Simulation summary

MS1 gives the (100) surface of AgBiSTe [P4/nmm] (11.7 Å film) a density of states within about 0.2 eV of the Fermi level of 0.063 states/eV per atom.
DFT-HSE06 predicts that the (0 0 1) face of Ca₄Sn₂N [I4₁/amd] (21.5 Å thick) has a density of states within about 0.2 eV of the Fermi level of 0.410 states/eV per atom.
r2SCAN+rVV10 predicts that a sheet of IrNiSe4 [C2/m] (3 layers) has a density of states within about 0.2 eV of the Fermi level of 0.517 states/eV per atom.
DFT-HSE06 predicts that a (112̄0)-oriented slab of TaMo₂C (≈8-Å-thick layer with the outermost Mo substituted by V, indices in the ordered crystal's lattice basis) has a density of states within about 0.2 eV of the Fermi level of 0.362 states/eV per atom, a spin polarisation near the Fermi level of -2.80 % and a largest spin moment on one atom of 1.360 μB.
DFT (LDA) predicts that the (1 0 0) face of Pt₇ZnSi₂ [I4/mmm] (7.9 Å thick) has a density of states within about 0.2 eV of the Fermi level of 0.617 states/eV per atom.
BEEF-vdW predicts that the (1 0 1) face of Ba₅CaMg₄ [P4/mmm] (12.6 Å thick) (remark: doubtful) has a density of states within about 0.2 eV of the Fermi level of 1.269 states/eV per atom.
DFT-HSE06 gives ZrIrAs [P6̄2m] a density of states within about 0.2 eV of the Fermi level of 0.470 states/eV per atom.
DFT-r2SCAN gives the (010) surface of BaCuSn [C2/m] (4.4 Å film) a density of states within about 0.2 eV of the Fermi level of 0.550 states/eV per atom.
DFT-PBEsol gives Sc₅Pd₄Zn [P4/mmm] a density of states within about 0.2 eV of the Fermi level of 0.743 states/eV per atom.
HSEsol predicts that the (1 1 0) face of Ti₄Ga₅Sn [P4/m] (4.5 Å thick) has a density of states within about 0.2 eV of the Fermi level of 0.631 states/eV per atom.
DFT-PBEsol predicts that Pt₈Ag [P3̄1m] has a density of states within about 0.2 eV of the Fermi level of 1.450 states/eV per atom.
DFT-PBEsol gives TaPd [P4/mmm] a density of states within about 0.2 eV of the Fermi level of 0.745 states/eV per atom, a mean Fermi velocity of 5.417 10⁵ m/s, a shear modulus (Hill average) of 86.86 GPa, a Young's modulus (Hill average) of 231.4 GPa, an elastic constant C11 of 413.6 GPa and an elastic constant C12 of 108.8 GPa.
DFT-r2SCAN gives the (110) surface of Ti5CrRh4 [P4/mmm] (4.2 Å film) (remark: doubtful) a density of states within about 0.2 eV of the Fermi level of 1.056 states/eV per atom.
DFT-HSE06 predicts that the (110) surface of Mg4MnPd5 [P4/mmm] (8.5 Å film) (remark: not the ground state; doubtful) has a density of states within about 0.2 eV of the Fermi level of 0.301 states/eV per atom.
AM05 gives a (10-10) film of Mg3RhCu2In3 (about 13 Å thick (on the ordered crystal's own axes), with Hg for the outermost In) a density of states within about 0.2 eV of the Fermi level of 0.418 states/eV per atom.
DFT-HSE06 gives the (0 0 1) face of Pt₂Cu [I4/mmm] (5.6 Å thick) a density of states within about 0.2 eV of the Fermi level of 0.946 states/eV per atom.
DFT-HSE06 gives a (110)-oriented slab of Y₂NiZn (≈10 Å thick, Y → Sc substitution at the outermost Y sites) a density of states within about 0.2 eV of the Fermi level of 0.605 states/eV per atom.
DFT-r2SCAN predicts that the (1 1 0) face of MoRu₂Si [P4/mmm] (8.1 Å thick) has a density of states within about 0.2 eV of the Fermi level of 0.697 states/eV per atom.
DFT-PBEsol predicts that a (001)-oriented slab of AuAg₄ (≈10-Å-thick layer, film plane {100} in the underlying cubic frame, outermost Ag exchanged for Pd) has a density of states within about 0.2 eV of the Fermi level of 0.563 states/eV per atom.
optB88-vdW predicts that Ir₂ZnAl [Fm3̄m] has a density of states within about 0.2 eV of the Fermi level of 0.253 states/eV per atom and a mean Fermi velocity of 9.586 10⁵ m/s.
DFT-PBEsol predicts that the (1 0 1) face of Sc₄NbCo₅ [P4/mmm] (12.1 Å thick) has a density of states within about 0.2 eV of the Fermi level of 0.799 states/eV per atom, a spin polarisation near the Fermi level of 15.91 % and a largest spin moment on one atom of 0.942 μB.
DFT-PBEsol gives the (1 0 1) face of CaIr₂Zn₄ [I4/mmm] (8.2 Å thick) a density of states within about 0.2 eV of the Fermi level of 0.608 states/eV per atom.
r2SCAN+D3(BJ)-ATM predicts that a sheet of Nb2WMo2S10 [Cm] (2 layers) has a density of states within about 0.2 eV of the Fermi level of 0.325 states/eV per atom.
DFT-HSE06 gives the (100) surface of FePt2Ni6 [C2/m] (7.7 Å film) a density of states within about 0.2 eV of the Fermi level of 0.283 states/eV per atom, a spin polarisation near the Fermi level of -20.25 % and a largest spin moment on one atom of 3.427 μB.